Task: estimate the r2SCAN+U result for MgFe2PdO6 (R3).
Answer: formation energy -1.62 eV per atom

Task: estimate the DFT-r2SCAN result for Cu7Be6 (R-3m).
Answer: shear modulus 77 GPa and Young's modulus 198 GPa

Task: estimate the DFT-r2SCAN result for the (010) Ba2PbSc2S6 surface (C2/c).
Answer: surface energy 0.45 J/m²

Task: estimate the r2SCAN with independent particles and HSE06's gap result for Cu4Ge2HI4Br (P-3m1).
Answer: spread of the onset of absorption between polarisations 1.67 eV, electronic permittivity by independent particles 6.30, limiting solar efficiency of a film 500 nm thick 32.5 % and absorption coefficient at 589 nm 3.23 per μm

Task: estimate the r2SCAN+U result for Mg4NiO5 (I4/mmm).
Answer: density 4.22 g/cm³ and energy above competing phases 9 meV/atom

Q: What does r2SCAN+rVV10 give for LiCu3Bi8Te2 (R3m)?
A: The formation energy is -0.08 eV per atom.

Task: estimate the r2SCAN+rVV10 result for the (010) SiS2F12 surface (Pnnm).
Answer: surface energy 0.21 J/m²

Q: What does r2SCAN+rVV10 give for the (101) surface plane of ThS2 (thorium(IV) sulfide) (P4/nmm)?
A: The surface energy is 0.71 J/m².